DFT results

reaction H2O* + F* → HF* + OH* on the Mo(321) surface by RPBE//rev-vdW-DF2 → transition-state energy relative to the separately adsorbed reactants 0.64 eV
gas-phase dissociative electron attachment e⁻ + Ru(allyl)I(CO) → Ru(allyl)(CO)⁻ + I by ωB97M-V//ωB97X-D3(BJ) (remark: not checked against measurements; a ground state's spin is unsure) → thermodynamic threshold energy at 0 K 1.87 eV
bare ruthenium(0001), reaction [C4H10O3P]H* + Ru(EtCp)(dmpd) → [C4H10O3P]Ru(EtCp)* + Hdmpd (Ru(EtCp)(dmpd) = (2,4-dimethylpentadienyl)(ethylcyclopentadienyl)ruthenium) at a full inhibitor layer of butylphosphonic acid (bound by BuPO3H2 → PC4H10O3* + ½ H2; 5.7 per nm²), 1.57 nm² cell, gas at 10 Pa by transition-state theory on optB88-vdW//r2SCAN+rVV10 (remark: not checked against measurements; from a constrained structure, not a true saddle; the reference layer relaxed to a lower form; with estimated vibrations) → Arrhenius activation energy of the reaction from the adsorbed state at 250 °C 6.97 eV, log10 of the rate constant from the adsorbed state in s⁻¹ at 250 °C -53.1, log10 of the probability of reaction per gas-surface collision at 250 °C -65.5
amorphous HfO2 with 6.7 OH per nm², reaction O-H* + HfCp2Cl2 → O-Hf(C5H5)2Cl* + HCl (HfCp2Cl2 = dichlorobis(cyclopentadienyl)hafnium), 1.19 nm² cell by optB88-vdW//r2SCAN+rVV10 (remark: r2SCAN+rVV10 missed its lab check on barriers; one patch of a glass that a learned potential made) → activation energy from the adsorbed state 0.82 eV, saddle-point energy relative to the isolated reactants -0.68 eV
Sc-substituted m-phase Hf0.5Zr0.5O2 (P21/c) with a Sc cation fraction of 6.25% and a compensating O-vacancy fraction of 1.56%, clamped to the polar phase's (111) plane at -2% biaxial strain, in its own lowest orientation, one quasi-random Hf15Zr15Sc2O63 cell by r2SCAN+rVV10 (remark: the monoclinic phase is strongly distorted) → ECN of Sc 5.8, mean Sc bond length 2.123 angstrom, ECN of Hf 6.4, mean Hf bond length 2.111 angstrom, ECN of Zr 6.3, mean Zr bond length 2.124 angstrom
dissociation of adsorbed CH3NCH into adsorbed CH3NC and H on Mo/N-terminated β-Mo2N(001) by RPBE//rev-vdW-DF2 (remark: not checked against measurements) → energy of reaction with all species adsorbed separately 0.01 eV
β-Si3N4(0001) with 6.0 NH2 and 6.0 NH per nm², C atom (in C3H9Si; bonded to 3 H and Si; one of 3 alike) of the adsorbed product of the step N-H* + SiMe3Cl → N-SiMe3* + HCl, coverage 0.67 per nm² by r2SCAN+rVV10 (remark: the product may have lower forms) → d(C–H) 1.09 angstrom, d(C–Si) 1.87 angstrom, vertical position with respect to the top non-H surface atom prior to adsorption 2.5 angstrom
amorphous In-Zn mixed oxide with a molar In-to-Zn ratio of 1:2, O atom (bonded to 2 In and 2 Zn; 3.56 Å from the defect) at an O vacancy (charge +2; the missing O was bonded to 2 In and 2 Zn; nearest metals In at 2.2 Å, Zn at 2.3 Å, Zn at 2.4 Å, In at 2.6 Å and Zn at 3.4 Å) by r2SCAN (remark: such values missed their lab check; a learned potential made the glass; includes a lasting rearrangement of the glass) → ¹⁷O C_Q 1.89 MHz, asymmetry ηQ of the quadrupole coupling tensor 0.34